Within r2SCAN-L, gold replacing iridium in IrGe4 (iridium germanide) in P3121 (1/6 substitution) is found to have an electronic DOS in a window of about ±0.4 eV centered on the Fermi energy of 0.219 states/eV per atom.

Arsenic replacing phosphorus in Zr5P2S4 in R-3m (1/6 substitution) was studied in rVV10, where its electronic DOS in a window of about ±0.4 eV centered on the Fermi energy equals 0.391 states/eV per atom.